According to DFT (r2SCAN), interstitial N (Nᵢ) in c-BN (charge 0, D2 but nearly D2d symmetry, atom: the defect's N, with 1 N and 2 B as neighbours) has an Einstein frequency along the stiffest axis (all other atoms fixed) of 1305 cm^-1, a single-atom vibrational frequency along the axis of intermediate stiffness with all other atoms frozen of 1050 cm^-1 and an Einstein wavenumber along the softest principal axis (all other atoms fixed) of 528 cm^-1.